formula & symmetry & system & theory & remark & result \\
\hline
Pt$_{2}$Si & I4/mmm & sheared along [11$\bar{1}$] on (011), cell otherwise free to relax & r²SCAN & this method missed its lab check; the crystal gives way abruptly & theoretical shear strength at the first true-stress peak 3.54 GPa \\
Os & P6$_{3}$/mmc & sheared along [2$\bar{1}$$\bar{1}$0] on (0001), cell otherwise free to relax & r²SCAN & this method missed its lab check; in r2SCAN an instability sets in before the peak & theoretical shear strength at the first true-stress peak 27.6 GPa; normalized ideal shear strength τ$_{max}$/G 0.100 \\
InAs & F$\bar{4}$3m & sheared along [1$\bar{1}$0] on (110), cell otherwise free to relax & HSE06 on r2SCAN geometries & the same calculation in r2SCAN missed its lab check; another distortion may set in much earlier & theoretical strength in shear τ$_{th}$ (estimated at the strain of the r²SCAN stress peak) 5.04 GPa \\
AlSb & F-43m & in shear on (111) along [1-10], other stresses relaxed & GGA-PBEsol & the same calculation in r2SCAN missed its lab check & theoretical shear strength at the first true-stress peak 3.79 GPa \\